Simulation summary

We ran RPBE + transition-state theory with r²SCAN vibrations on the Si vacancy on the Si-terminated (210) surface of CsCl-type RuSi (unreconstructed surface, lowest-energy termination) (remark: the same calculation in r2SCAN missed its lab check on pure metals' adatoms; this ideal face wouldn't be stable in equilibrium) and found that its base-10 logarithm of the defect diffusion coefficient (cm²/s) across [001] at 300 °C is -18.9, its lg(δD) for surface mass transport, δD in cm³/s, T = 100 °C, across [001], stoichiometric crystal is -40.4, its lg(δD) for surface mass transport, δD in cm³/s, T = 300 °C, across [001], stoichiometric crystal is -29.4 and its lg(δD) for surface mass transport, δD in cm³/s, T = 400 °C, across [001], stoichiometric crystal is -26.4.

We ran r²SCAN + transition-state theory with r²SCAN vibrations on a missing Ti atom (v_Ti) in titanium trialuminide (Al3Ti) [I4/mmm] (D0_22 structure) (remark: this method missed its lab check on diffusion in compounds) and found that its log10 of the defect diffusivity in the basal plane in cm²/s at 300 °C is -26.0.

We ran RPBE + transition-state theory with r²SCAN vibrations on an Al self-interstitial (Al_i) in HfAl3 [I4/mmm] (D0_22 structure) (remark: the same calculation in r2SCAN missed its lab check on diffusion in compounds) and found that its log10 of the defect diffusivity in the basal plane in cm²/s at 300 °C is -11.0.

When the Cu adatom on Al/Cu-terminated D513 Cu2Al3(11-20) (bulk-terminated surface) is calculated with RPBE + transition-state theory with r²SCAN vibrations (remark: the same calculation in r2SCAN missed its lab check on pure metals' adatoms; this ideal face wouldn't be stable in equilibrium; the path runs obliquely to this direction), the log₁₀(D∥ / cm² s⁻¹) of the defect at 300 °C, parallel to [001] is -13.8.

We ran RPBE + transition-state theory with r²SCAN vibrations on a Ca self-interstitial (Ca_i) in CaAl4 [I4/mmm] (remark: the same calculation in r2SCAN missed its lab check on diffusion in compounds; a lower path may exist) and found that its log10 of the defect diffusivity in the basal plane in cm²/s at 300 °C is -9.7.

When Mo vacancy in Mo [Im-3m] is calculated with RPBE + transition-state theory with r²SCAN vibrations (remark: the same calculation in r2SCAN missed its lab check on diffusion in compounds, but not in pure metals), the lg D of the migrating defect, D in cm² s⁻¹, 300 °C is -12.2.

We ran RPBE + transition-state theory with r²SCAN vibrations on the Y adatom on YSi(010) (CrB prototype, Y-terminated) (unreconstructed surface, lowest-energy termination) (remark: the same calculation in r2SCAN missed its lab check on pure metals' adatoms; uses lower magnetic states in which it wasn't relaxed; this ideal face wouldn't be stable in equilibrium) and found that its log₁₀(D∥ / cm² s⁻¹) of the defect at 300 °C, parallel to [001] is -7.1, its log10(δD_s / cm³ s⁻¹) at 100 °C along [001], stoichiometric crystal is -48.3, its log10(δD_s / cm³ s⁻¹) at 300 °C along [001], stoichiometric crystal is -34.7 and its log10(δD_s / cm³ s⁻¹) at 400 °C along [001], stoichiometric crystal is -30.9.

When an adatom of gold on the P21/m-phase AuAl(10-1) surface terminated by both Al and Au atoms (ideal bulk cut, most stable termination, unit cell with β = 92°) is calculated with RPBE + transition-state theory with r²SCAN vibrations (remark: the same calculation in r2SCAN missed its lab check on pure metals' adatoms; may depend on the cell's size; this ideal face wouldn't be stable in equilibrium), the log₁₀(D∥ / cm² s⁻¹) of the defect at 300 °C, parallel to [010] is -4.1.

When the Si adatom on the Si-terminated (010) surface of C49 TiSi2 (unreconstructed surface, lowest-energy termination) is calculated with r²SCAN + transition-state theory with r²SCAN vibrations (remark: this method missed its lab check on pure metals' adatoms; this ideal face wouldn't be stable in equilibrium), the base-10 logarithm of the defect diffusion coefficient (cm²/s) across [100] at 300 °C is -10.1.

When the Rh vacancy on Si-terminated MnP-type RhSi(001) (ideal cut, lowest-energy termination) is calculated with RPBE + transition-state theory with r²SCAN vibrations (remark: the same calculation in r2SCAN missed its lab check on pure metals' adatoms; a lower path may exist; may depend on the cell's size; this ideal face wouldn't be stable in equilibrium), the base-10 logarithm of the defect diffusion coefficient (cm²/s) across [010] at 300 °C is -11.5.

When rhodium-on-silicon-site plus silicon monovacancy pair in Rh2Si [Pnma] is calculated with PBEsol + transition-state theory with r²SCAN vibrations (remark: the same calculation in r2SCAN missed its lab check on diffusion in compounds; a lower path may exist), the log10 of the defect diffusion coefficient along the b axis in cm²/s at 300 °C is -24.8.

We ran r²SCAN + transition-state theory with r²SCAN vibrations on V_Ti-V_Si divacancy in pentatitanium trisilicide (Ti5Si3) [P6_3/mcm] (remark: this method missed its lab check on diffusion in compounds; uses lower magnetic states in which it wasn't relaxed) and found that its log10 Dd ∥ c (defect diffusivity in cm²/s, T = 300 °C) is -12.7.